When Sb2S3 (space group Pnma) is calculated with HSE06+D3, the calculated band gap is 1.68 eV. In the lab, it shows a band gap of 1.62 eV. When strontia (space group P63/mmc, #194) is calculated with DFT-HSE06, the calculated band gap is 4.83 eV. When SrO (Fm-3m) is measured, the band gap is 5.77 eV. When K3Sb7O9S3 (space group P63, #173) is calculated with DFT-HSE06, the calculated band gap is 2.54 eV. In experiments on K3Sb7O9S3 (P63), the optical gap is 2.29 eV (cetineite, single crystal, 298 K, optical absorption threshold). When LiSr6Ga6TaO18 (space group R-3, #148) (start: r²SCAN) is calculated with GW (G0W0@r2SCAN), the calculated band gap is 6.12 eV. When SrLaTa2O3N3 (space group Pmc21) is calculated with DFT-HSE06, the calculated band gap is 2.44 eV. We ran DFT-HSE06 on Mg4P6N12Te (space group I-43m) and found that its calculated band gap is 6.09 eV. We ran r2SCANh on HgCdAs4 (space group F222) and found that its calculated band gap is 0.22 eV. We ran DD-r2SCANH with spin-orbit coupling on Mg2ZnF6 (space group Cmmm) and found that its calculated band gap is 11.33 eV. When AgHg4Br5 (space group Imm2, #44) is calculated with r2SCANh, the calculated band gap is 1.38 eV. We ran DFT-HSE06 on ordered SiAs0.5P0.5 (space group R3m, #160) and found that its calculated band gap is 0.78 eV. When fluorite-type barium bromide is calculated with G0W0 with spin-orbit coupling, the calculated band gap is 6.97 eV. We ran HSEsol on NaVN2 (space group I-42d, #122) and found that its calculated band gap is 2.47 eV.